| crystal | space group | case | method | remark | result |
|---|---|---|---|---|---|
| AuPbBi | Fddd | - | MACE-MPA-0 (machine-learned potential) | - | cell volume per atom 27 Å³ per atom |
| BeTl2PbTe4 | Fmm2 | on the lattice of BeTl2GeTe4 | PBEsol | - | calculated energy band gap 0.0 eV |
| trigonal Na₂TeF₆ | No. 162 | ordered, space group P3̄1m, 33% unlike pairs | PBEsol | - | m_e* 3.38 mₑ |
| TiReSe₄ | - | 2D form | LDA | - | electron work function 5.5 eV |
| rhombohedral Ga₅N₃PAs | No. 160 | - | r2SCAN | doubtful | near-Fermi-level density of states (DOS, window half-width ≈ 0.2 eV) 0.040 states/eV per atom |
| monoclinic C₁₂H₂₀CoN₂O₁₂ | No. 12 | at 0.5 GPa | rVV10 | - | unit-cell parameter a 11.91 Å; lattice parameter b 9.390 Å; c 7.572 Å; calculated density 1.742 g/cm³; average distance from each atom to its closest neighbor 1.129 Å; smallest first-neighbour distance of carbon 1.086 Å |
| MgCd2HgSe4 | P3m1 | - | HSE06 | - | bulk elastic modulus 50 GPa |
| Ta4AuC2As | P-6m2 | +0.8% biaxial strain in the (0001) plane | optB86b-vdW | - | near-Fermi-level density of states (DOS, window half-width ≈ 0.2 eV) 0.334 states/eV per atom |